| Crystal | Symmetry | System | Theory | Remark | Result |
|---|---|---|---|---|---|
| amorphous SiO2 with 4.1 OH per nm² | - | band of the bend of OH bonded to Si (mixed with the Si-O stretch of OH bonded to Si; motion of the slab's own bonds; the highest in wavenumber of 3 such; one mode per cell) at the reacting site before the step O-H* + O-MoOCl3* → (O)2MoOCl2* + HCl (earlier: MoOCl4 binds at O-H and loses Cl as HCl), 1.5 nm² cell | r²SCAN+rVV10 | one small patch, and a learned potential made the glass | relative weight of the specified vibration in the band 46 % |
| hexagonal La2O3 | P-3m1 | Hf on La's site next to a vacancy of O, charge 0, spin 1/2, on the O site with 4 La at a mean 2.39 Å, about Cs symmetry, nucleus: Hf with 4 O at 2.04 to 2.19 Å, part of the defect, 3.49 Å from the atom with the most spin | r²SCAN on HSE06 geometries | hardly checked against measurements for such a metal; this charge is never the stable one; the isotropic part lacks core polarization | A_iso(¹⁷⁷Hf) -148 MHz; ¹⁷⁷Hf anisotropic hyperfine parameter b (A∥ = a + 2b) 2.81 MHz |
| tungsten disilicide (WSi2) | I4/mmm, tetragonal | vacancy-mediated bismuth diffusion, on Si's site, paired with a vacancy of Si | optB86b-vdW on r²SCAN geometries | not checked against measurements; may not be converged with the cell's size | vacancy–solute binding energy, positive for attraction 1.22 eV |
| monoclinic hafnium oxide | - | titanium–nitrogen complex (Ti(Hf)–N(i)), charge 0, spin 1/2, about C1 symmetry | DD-PBE0 on HSE06 geometries | this charge is never the stable one | total net spin on hafnium atoms 0.03 electrons; total net spin on nitrogen atoms 0.55 electrons; total net spin on oxygen atoms 0.46 electrons; total net spin on titanium atoms -0.04 electrons |
| clean bixbyite In2O3(111) surface | - | Hf atom (bonded to 4 Cl, and to O of the surface) of intact adsorbed HfCl4, coverage 0.56 per nm² | HSE06 ΔSCF on r²SCAN+rVV10 geometries | not checked against measurements; partly dissociated, with a bond stretched by over 18%; at best metastable, as a reacted form is lower; less sure for a transition metal in a compound | XPS chemical shift of Hf 4f7/2 vs. Hf bonded to 4 Cl in HfCl4(g) -2.28 eV |
| anatase TiO2(001) fluorinated with 4.7 terminal F nm⁻² | - | etch step HF(g) → F (on 1 Ti) + H (on 1 O), with the surface's Ti-F formed (HF splitting its H-F bond, starting over Ti and O), 1.28 nm² cell | rev-vdW-DF2//r²SCAN+rVV10 | not checked against measurements; other bonds change too | reaction energy of the same dissociation from separated reactants to the lowest-energy product found (bonding may differ from the equation) -0.82 eV |
| Al2SbAs | P-4m2 | Sn on Sb's site, an ordered alloy | hybrid DFT (HSE06) | not converged with the cell's size; spin-orbit coupling matters here, and is left out; a charge may not be stable; not checked against measurements | (1+/0) charge transition level above the VBM 0.08 eV; donor ionization energy (1+/0) 1.27 eV |
| Si2H6 on an otherwise clean Pd(111) surface | - | coverage 0.95 per nm², reacted: split into 2 × SiH (on Pd) and 4 × H (on Pd), 4 Si-H and 1 Si-Si bonds opened | r²SCAN+rVV10 | this method missed its lab check | adsorption energy of the reacted state relative to the gas-phase molecule (negative if exothermic) -5.93 eV |
| an O vacancy with added N near the interface of orthorhombic HfO2(100) on amorphous SiO2 | - | 0.3 Å into the orthorhombic HfO2 from interface 1 | DFT (r2SCAN) | one site in one model; not checked against measurements | E_bind of N (isolated-atom reference, positive = stable against loss of the atom), same charge 0 with and without the atom 5.25 eV; E_bind of N (isolated-atom reference, positive = stable against loss of the atom), same charge -1 with and without the atom 7.98 eV; binding energy (positive if bound) relative to a free N atom (Fermi level at mid-gap of orthorhombic HfO2) 5.24 eV; binding energy (positive if bound) relative to a free N atom (Fermi level at the CBM of orthorhombic HfO2) 7.44 eV |
| amorphous In-Ga mixed oxide with a molar In-to-Ga ratio of 1:1 | - | O atom (bonded to 3 Ga at 1.90 to 1.98 Å), defect-free, quenched sample 6 | HSE06 on r²SCAN geometries | such values missed their lab check; a learned potential made the glass | oxygen-17 quadrupolar coupling C_Q 3.90 MHz |
| the fcc Rh(111) / about 10 Å of melt-quenched Ti2ON / fcc Rh(111) junction | - | the lowest in energy of 3 small samples, listed from the bottom up, close-packed rows parallel, the two leads aligned | PBEsol + Landauer transport | the same calculation in r2SCAN missed its lab check on sharp joins of pure metals; a learned potential made the glass; its magnetic state is unsure | area-specific resistance 4.77 fΩ m²; mean electron reflection probability 91.3 %; G/A (Landauer) 0.1913 ×10¹⁵ S/m² |
| CF2C(O)CC(CF3)O* → CF3C(O)CC(CF)O* + F* on Al/Cu-terminated θ-CuAl2(101) | - | - | r²SCAN+rVV10//rev-vdW-DF2 | not checked against measurements | reaction energy with each species adsorbed separately -1.42 eV |
| a-In–Ga–Zn–O with cation ratio In:Ga:Zn = 10:1:1 | - | In atom (with a share of the trapped electrons; neighbours O at 2.11, 2.15, 2.17 and 2.23 Å; nearest metal In at 2.93 Å; 2.76 Å from the defect) at interstitial H (charge -1; as a hydroxyl; nearest metals In at 2.5 Å, In at 2.7 Å, In at 2.8 Å, Ga at 2.8 Å and Ga at 2.9 Å) | LAK ΔSCF on r²SCAN geometries | not checked against measurements; a learned potential made the glass; it may ionize in a larger cell; metals trap two of the electrons, and in HSE06 such forms are almost never as stable as charge +1; without the cell's charged background, about 0.2 eV higher per unit of positive charge | In 3d chemical shift in binding energy, referenced to the average of all In sites in the defect-free film -0.37 eV |
| HCl adsorbed on CsCl-type RuSi(110), Ru/Si termination, Cl precoverage 8.2 nm⁻² | - | 0.97 nm² cell | optB88-vdW//rev-vdW-DF2 | the same calculation in rev-vdW-DF2 missed its lab check on clean surfaces; the surface itself rearranges; the layer has a lower arrangement that the search missed; the search may have missed a lower arrangement of the layer; it binds differently on the clean surface | adsorption energy difference from the bare surface (positive if weaker) -0.06 eV |
| the aqueous cleavage of the Si-O bond of Si(OH)F2-OH by H2F3⁻ | - | 3 further explicit waters, etchant at 1 mol/L, associative path | DLPNO-CCSD(T)/CBS//B3LYP-D4 plus ωB97M-V/SMD solvation | this method missed its lab check | ΔG‡ at 25 °C (maximum rise in G from the reactants or any prior minimum) 34.0 kJ mol⁻¹; log10(k_Eyring/s⁻¹) per bond at 25 °C with 1 mol/L etchant 6.8 |
| reaction Ru(Me-amd)2(CO)2* → Ru(Me-amd)2(CO)* + CO* on Ru(10-15) precovered with 10.6 B per nm² | - | 1.69 nm² cell, Me-amd: N,N'-dimethylacetamidinate | r²SCAN+rVV10//rev-vdW-DF2 | the same calculation in rev-vdW-DF2 missed its lab check on clean surfaces' barriers; the barrier may be far too high, as the path may not begin at the reactant's lowest pose; the saddle has no imaginary mode on a rigid slab; the surface itself rearranges; the search may have missed a lower arrangement of the layer | apparent activation energy relative to the gas-phase reactant -3.41 eV |